Simulation summary

Cu3TaTe4 (P-43m), temperature: 600, bands: hse06, carriers: holes, doping: 19
functional: r2SCAN's bands fitted to HSE06's (with spin-orbit coupling)
Eg of the adopted band structure in HSE06 with spin-orbit interaction: 1.72 eV

Tl₂InAlTe₄ (No. 125), temperature: 600, bands: hse06, carriers: electrons, doping: 19
functional: r2SCAN's bands fitted to HSE06's (with spin-orbit coupling)
Eg of the adopted band structure in HSE06 with spin-orbit interaction: 0.88 eV

Cu₂SiTe₃ (No. 58), temperature: 900, bands: hse06, carriers: holes, doping: 19
functional: r2SCAN's bands fitted to HSE06's (with spin-orbit coupling)
Eg of the adopted band structure in HSE06 with spin-orbit interaction: 0.88 eV

scheelite-type LuVO4 (I41/a)
functional: r2SCAN's bands fitted to HSE06's (with spin-orbit coupling)
Eg of the adopted band structure in HSE06 with spin-orbit interaction: 4.17 eV

Ga₄SnO₈ (No. 12)
functional: r2SCAN's bands fitted to HSE06's (with spin-orbit coupling)
Eg of the adopted band structure in HSE06 with spin-orbit interaction: 4.04 eV

Na₂AuAs (No. 63), temperature: 600, bands: hse06, carriers: electrons, doping: 19
functional: r2SCAN's bands fitted to HSE06's (with spin-orbit coupling)
Eg of the adopted band structure in HSE06 with spin-orbit interaction: 0.59 eV

Ag₂InGaTe₂Se₂ (No. 5), temperature: 900, bands: hse06, carriers: holes, doping: 19
functional: r2SCAN's bands fitted to HSE06's (with spin-orbit coupling)
Eg of the adopted band structure in HSE06 with spin-orbit interaction: 0.95 eV

Sc₃Hf₂Pt₂Au₃Sn₅ (No. 44), temperature: 300, bands: hse06, carriers: holes, doping: 19
functional: r2SCAN's bands fitted to HSE06's (with spin-orbit coupling)
Eg of the adopted band structure in HSE06 with spin-orbit interaction: 0.53 eV

GaGeSbO₆ (No. 102), temperature: 300, bands: hse06, carriers: electrons, doping: 19
functional: r2SCAN's bands fitted to HSE06's (with spin-orbit coupling)
Eg of the adopted band structure in HSE06 with spin-orbit interaction: 3.27 eV

Pd₃TeO₆ (No. 12), temperature: 900, bands: hse06, carriers: electrons, doping: 19
functional: r2SCAN's bands fitted to HSE06's (with spin-orbit coupling)
Eg of the adopted band structure in HSE06 with spin-orbit interaction: 1.71 eV

La₃CuO₆ (No. 10)
functional: r2SCAN's bands fitted to HSE06's (with spin-orbit coupling)
Eg of the adopted band structure in HSE06 with spin-orbit interaction: 2.28 eV

ZnPbP₈ (No. 129), temperature: 600, bands: hse06, carriers: holes, doping: 19
functional: r2SCAN's bands fitted to HSE06's (with spin-orbit coupling)
Eg of the adopted band structure in HSE06 with spin-orbit interaction: 0.41 eV

Nb₂SiTe₄ (No. 14), temperature: 600, bands: hse06, carriers: holes, doping: 19
functional: r2SCAN's bands fitted to HSE06's (with spin-orbit coupling)
Eg of the adopted band structure in HSE06 with spin-orbit interaction: 0.36 eV

CuInHfS3 (Cmcm), temperature: 900, bands: hse06, carriers: electrons, doping: 19
functional: r2SCAN's bands fitted to HSE06's (with spin-orbit coupling)
Eg of the adopted band structure in HSE06 with spin-orbit interaction: 1.46 eV

chalcopyrite CdSiSb₂, temperature: 600, bands: hse06, carriers: electrons, doping: 19
functional: r2SCAN's bands fitted to HSE06's (with spin-orbit coupling)
Eg of the adopted band structure in HSE06 with spin-orbit interaction: 0.77 eV

Zn₂AuInTe₄ (No. 82)
functional: r2SCAN's bands fitted to HSE06's (with spin-orbit coupling)
Eg of the adopted band structure in HSE06 with spin-orbit interaction: 0.73 eV

Bi2SnTe4 (R-3m), temperature: 600, bands: hse06, carriers: holes, doping: 19
functional: r2SCAN's bands fitted to HSE06's (with spin-orbit coupling)
Eg of the adopted band structure in HSE06 with spin-orbit interaction: 0.10 eV

NaAg₃NiPdO₆ (No. 161), temperature: 600, bands: hse06, carriers: electrons, doping: 19
functional: r2SCAN's bands fitted to HSE06's (with spin-orbit coupling)
Eg of the adopted band structure in HSE06 with spin-orbit interaction: 1.54 eV

TlBiS₄ (No. 73), temperature: 900, bands: hse06, carriers: electrons, doping: 19
functional: r2SCAN's bands fitted to HSE06's (with spin-orbit coupling)
Eg of the adopted band structure in HSE06 with spin-orbit interaction: 0.51 eV

CuGa₃As₂Te₂ (No. 115)
functional: r2SCAN's bands fitted to HSE06's (with spin-orbit coupling)
Eg of the adopted band structure in HSE06 with spin-orbit interaction: 0.80 eV

LiMoO₂ (No. 2), temperature: 900, bands: hse06, carriers: holes, doping: 19
functional: r2SCAN's bands fitted to HSE06's (with spin-orbit coupling)
Eg of the adopted band structure in HSE06 with spin-orbit interaction: 1.79 eV

2H-barium nickel trioxide (No. 194), temperature: 600, bands: hse06, carriers: electrons, doping: 19
functional: r2SCAN's bands fitted to HSE06's (with spin-orbit coupling)
Eg of the adopted band structure in HSE06 with spin-orbit interaction: 3.19 eV

TlCuHfS3 (Pnma)
functional: r2SCAN's bands fitted to HSE06's (with spin-orbit coupling)
Eg of the adopted band structure in HSE06 with spin-orbit interaction: 1.69 eV

IrZnIn₂ (No. 136), temperature: 600, bands: hse06, carriers: holes, doping: 19
functional: r2SCAN's bands fitted to HSE06's (with spin-orbit coupling)
Eg of the adopted band structure in HSE06 with spin-orbit interaction: 0.44 eV

MgHg3S4 (I-42m), temperature: 900, bands: hse06, carriers: electrons, doping: 19
functional: r2SCAN's bands fitted to HSE06's (with spin-orbit coupling)
Eg of the adopted band structure in HSE06 with spin-orbit interaction: 1.38 eV

Pb4MgSe5 (I4), temperature: 600, bands: hse06, carriers: electrons, doping: 19
functional: r2SCAN's bands fitted to HSE06's (with spin-orbit coupling)
Eg of the adopted band structure in HSE06 with spin-orbit interaction: 0.78 eV

marcasite-type ruthenium ditelluride (No. 58), temperature: 300, bands: hse06, carriers: electrons, doping: 19
functional: r2SCAN's bands fitted to HSE06's (with spin-orbit coupling)
Eg of the adopted band structure in HSE06 with spin-orbit interaction: 0.97 eV

AuAlTe₂ (No. 72), temperature: 900, bands: hse06, carriers: electrons, doping: 19
functional: r2SCAN's bands fitted to HSE06's (with spin-orbit coupling)
Eg of the adopted band structure in HSE06 with spin-orbit interaction: 1.36 eV

monoclinic Cu2GeS3 (Cc)
functional: r2SCAN's bands fitted to HSE06's (with spin-orbit coupling)
Eg of the adopted band structure in HSE06 with spin-orbit interaction: 1.20 eV

CsPbSb (No. 186), temperature: 600, bands: hse06, carriers: holes, doping: 19
functional: r2SCAN's bands fitted to HSE06's (with spin-orbit coupling)
Eg of the adopted band structure in HSE06 with spin-orbit interaction: 0.31 eV

cubic spinel zinc gallium oxide, temperature: 300, bands: hse06, carriers: electrons, doping: 19
functional: r2SCAN's bands fitted to HSE06's (with spin-orbit coupling)
Eg of the adopted band structure in HSE06 with spin-orbit interaction: 4.40 eV

CuAu₃Ga₂Al₂Te₈ (No. 81), temperature: 600, bands: hse06, carriers: holes, doping: 19
functional: r2SCAN's bands fitted to HSE06's (with spin-orbit coupling)
Eg of the adopted band structure in HSE06 with spin-orbit interaction: 0.82 eV